{"formula": "VW (110)", "sg": "Pm-3m", "xc": "r²SCAN", "vacuum work function [eV]": 4.88}
{"formula": "Cs2C14As3", "sg": "P-1", "case": "(001) surface", "xc": "r2SCAN+rVV10", "vacuum work function [eV]": 3.63}
{"formula": "FeB-type hafnium monosilicide (001)", "sg": "Pnma", "xc": "r²SCAN", "specific surface energy [J m⁻²]": 1.99}
{"formula": "titanium dioxide (TiO2)", "sg": "C2/m", "xc": "r²SCAN", "crystal density [g/cm3]": 3.72, "signed distance to the hull of all other phases (positive above) [meV atom⁻¹]": 26, "cohesive energy Ec [eV per atom]": 6.76, "experiment": "TiO2 (rutile, P42/mnm): density 4260 kg/m³ (298 K); TiO2 (tetragonal): cohesive energy 1905 kJ/mol, or 6.581 eV per atom (atomization energy at 0 K)"}
{"formula": "F6InMo", "sg": "R-3", "xc": "HSE", "remark": "the magnetic order is undecided", "net spin moment [μB per atom]": 0.00}
{"formula": "Cu2F12Sr3", "sg": "Ia-3d", "xc": "r²SCAN", "remark": "the magnetic order is undecided", "maximum on-site magnetic moment [μB]": 1.21, "magnetization [T]": 0.00, "energy by which FM order is favored over the best competing order [meV per magnetic atom]": -1}
{"formula": "O9Si4Sr", "sg": "P-6c2", "xc": "r²SCAN", "net spin moment [μB per atom]": 0.00}
{"formula": "GaSbTeZn", "sg": "Pmm2", "case": "ISPIN = 1", "xc": "r2SCAN+rVV10", "atomic volume [Å³/atom]": 28.3}
{"formula": "Gd3NTe3", "sg": "P21/c", "case": "(100) surface", "xc": "r2SCAN+rVV10", "specific surface energy [J m⁻²]": 0.78}
{"formula": "ZnBeS2", "sg": "Pmc21", "xc": "HSE", "calculated band-gap energy [eV]": 4.40}
{"formula": "NbXeF7", "sg": "P21/c", "xc": "an optimally tuned hybrid (PBE-based, with a spin-orbit correction)", "calculated lowest direct band gap minus fundamental band gap from the optimally tuned hybrid [eV]": 0.00}
{"formula": "Zn30OTe24S5", "sg": "C2", "xc": "HSEsol", "calculated band-gap energy [eV]": 1.38}
{"formula": "Ge4Zr5", "sg": "P63/mcm", "case": "interstitial O atom", "xc": "r²SCAN", "binding energy of a single interstitial O atom [eV]": 2.31, "excess volume of the cell with one added O atom over the pristine cell [Å^3]": 10.8, "net cell magnetic moment change ΔM for one added O atom [μB]": 0.00}
{"formula": "ClMgSbSr", "sg": "P63mc", "xc": "HSE06 with spin-orbit coupling where it matters, at 300 K", "hole density-of-states effective mass (HSE06) [m_0]": 0.61}
{"formula": "BeGa2Se4", "sg": "I-42m", "xc": "r2SCAN+rVV10", "atomic volume [Å³/atom]": 22.2}
{"formula": "AgAs2In3S2", "sg": "P-4m2", "xc": "r2SCAN+rVV10", "B0 [GPa]": 61}